DFT results

With optB88-vdW//rev-vdW-DF2, we obtain for the reaction Rh(MeCp)(chd)* → Rh(MeCp)* + chd* on Rh(211) precovered with 7.9 O per nm² (1.78 nm² cell, chd: 1,3-cyclohexadiene) (remark: the same calculation in rev-vdW-DF2 missed its lab check on clean surfaces' barriers; the barrier may be too high, as the path starts above the reactants' lowest state; the surface itself rearranges; the layer rearranges into a higher form than its reference, and a lower one may exist) an energy of the activated complex relative to the reactant in the gas phase of -0.44 eV.